crystal  case  functional  remark  result
solid La2(C4H14NSi2)6 (C4H14NSi2 has SMILES C[SiH](C)[N-][SiH](C)C)  crystalline molecular solid, P-1 symmetry, primitive-cell Z = 2  rev-vdW-DF2  this method missed its lab check on differences between like compounds; melting and decomposition are ignored; this method overstates metal-organics' vapor pressures, on average over tenfold; this functional's sublimation energies depend on the pseudopotentials  log10 vapour pressure (Pa) at 25 °C -6.8; log10 vapour pressure (Pa) at 100 °C -0.8; log10 vapour pressure (Pa) at 150 °C 2.0; log10 vapour pressure (Pa) at 200 °C 4.2
Ga(iPr-guan)3(s)  molecular crystal, space group P-1, Z = 2 in the primitive cell, hypothetical structure based on the In analogue  r2SCAN-D4//rev-vdW-DF2  the same calculation in rev-vdW-DF2 missed its lab check on differences between like compounds; melting and decomposition are ignored; this method overstates metal-organics' vapor pressures, on average over tenfold  log10 vapour pressure (Pa) at 25 °C -5.0; log10 vapour pressure (Pa) at 175 °C 2.5; log10 vapour pressure (Pa) at 225 °C 4.0; log10 vapour pressure (Pa) at 275 °C 5.2; temperature at which the vapour pressure of the solid reaches 1 Torr 437 K
solid Os2(C5HF6N2)2(CO)6 (C5HF6N2 has SMILES FC(F)(F)c1cc(C(F)(F)F)[n-]n1)  molecular crystal, space group P-421m, 2 formula units per primitive cell  PBE0-D4//rev-vdW-DF2  the same calculation in rev-vdW-DF2 missed its lab check on differences between like compounds; melting and decomposition are ignored; this method overstates metal-organics' vapor pressures, on average over tenfold  log10 vapour pressure (Pa) at 75 °C 1.2; log10 vapour pressure (Pa) at 125 °C 3.3; log10 vapour pressure (Pa) at 175 °C 4.9
Er(iPr-guan)3(s)  crystalline molecular solid, P-1 symmetry, primitive-cell Z = 2  PBE0-D4//rev-vdW-DF2  the same calculation in rev-vdW-DF2 missed its lab check on differences between like compounds; melting and decomposition are ignored; this method overstates metal-organics' vapor pressures, on average over tenfold  log10 vapour pressure (Pa) at 25 °C -1.8; log10 vapour pressure (Pa) at 150 °C 4.1; log10 vapour pressure (Pa) at 200 °C 5.6; log10 vapour pressure (Pa) at 250 °C 6.8; temperature at which the vapour pressure of the solid reaches 1 Torr 371 K
solid Pb(C14H23)2 (C14H23 has SMILES CC(C)c1cc(C(C)C)c(C(C)C)[cH-]1)  molecular crystal, space group P-1, Z = 1 in the primitive cell  PBE0-D4//rev-vdW-DF2  the same calculation in rev-vdW-DF2 missed its lab check on differences between like compounds; melting and decomposition are ignored; this method overstates metal-organics' vapor pressures, on average over tenfold; a very soft mode may overstate the entropy and pressure  log10 vapour pressure (Pa) at 25 °C -1.3; log10 vapour pressure (Pa) at 125 °C 4.2; log10 vapour pressure (Pa) at 175 °C 6.0; log10 vapour pressure (Pa) at 225 °C 7.4; temperature at which the vapour pressure of the solid reaches 1 Torr 353 K
solid Fe(C5H4Br)2 (C5H4Br has SMILES Brc1ccc[cH-]1)  crystalline molecular solid of P21 symmetry, 2 formula units per primitive unit cell  PBE0-D4//rev-vdW-DF2  the same calculation in rev-vdW-DF2 missed its lab check on differences between like compounds; melting and decomposition are ignored; this method overstates metal-organics' vapor pressures, on average over tenfold  log10 vapour pressure (Pa) at 25 °C 0.6; log10 vapour pressure (Pa) at 50 °C 1.7; log10 vapour pressure (Pa) at 100 °C 3.6; log10 vapour pressure (Pa) at 150 °C 5.0; temperature at which the vapour pressure of the solid reaches 1 Torr 332 K
solid C4H14B2Cl6N2Si2 (SMILES C[Si](C)(Cl)[NH+]1[B-](Cl)(Cl)[NH+]([Si](C)(C)Cl)[B-]1(Cl)Cl)  molecular crystal, orthorhombic, Pbca, Z = 4  rev-vdW-DF2  this method missed its lab check on differences between like compounds; melting and decomposition are ignored; this functional's sublimation energies depend on the pseudopotentials  log10 vapour pressure (Pa) at 25 °C -3.9; log10 vapour pressure (Pa) at 100 °C 0.3; log10 vapour pressure (Pa) at 150 °C 2.2; log10 vapour pressure (Pa) at 200 °C 3.8; temperature at which the vapour pressure of the solid reaches 1 Torr 420 K
solid Cd2(C7H14NS2)4 (C7H14NS2 has SMILES CC(C)N(C(=S)[S-])C(C)C)  molecular crystal, space group P21/c, 2 formula units per primitive cell  r2SCAN+rVV10//rev-vdW-DF2  the same calculation in rev-vdW-DF2 missed its lab check on differences between like compounds; melting and decomposition are ignored  log10 vapour pressure (Pa) at 25 °C -13.4; log10 vapour pressure (Pa) at 225 °C -0.5; log10 vapour pressure (Pa) at 275 °C 1.3; log10 vapour pressure (Pa) at 325 °C 2.7; temperature at which the vapour pressure of the solid reaches 1 Torr 577 K
solid Rh(C5Me5)(cod)  molecular crystal, space group P21/c, Z = 4 in the primitive cell, hypothetical structure based on the Co analogue  r2SCAN-D4//rev-vdW-DF2  the same calculation in rev-vdW-DF2 missed its lab check on differences between like compounds; melting and decomposition are ignored; this method overstates metal-organics' vapor pressures, on average over tenfold  log10 vapour pressure (Pa) at 25 °C -0.6